Simulation summary

Task: estimate the HSE06+BSE result for Al$_{2}$S$_{2}$ClBr (Cm, no. 8) (+2.4% equibiaxial strain in (010)).
Answer: lowest direct exciton binding energy 0.911 eV and refractive index at λ = 589 nm from the Bethe–Salpeter equation 1.999

Task: estimate the r2SCAN result for Rb2ThBr2I4 (C2/m) (in the Cs2ThBr2I4 lattice).
Answer: avg. NN distance r$_{NN}$ 3.140 Å and average nearest-neighbor distance at the 11-coordinate Rb site 4.141 Å

Q: What does rev-vdW-DF2 give for Y2Si (R-3m) (remark: without LO-TO splitting)?
A: The top zone-centre optical mode is 266 cm-1.

Q: What does r2SCAN-L give for PtRhRuV (Pmmm, no. 47)?
A: The volume per atom is 14 A^3/atom.